How well do first-principles methods describe Cr (Pm-3n)?

Density. Experiment gives 7.152 g/cm³ (Cr3Si type). Calculations give 7.54 g/cm³ with r2SCAN meta-GGA and 7.6 g/cm³ with OFR2.

Lattice constant a. In the lab it is 4.588 Å (Cr3Si type). Calculations give 4.509 Å with r2SCAN meta-GGA.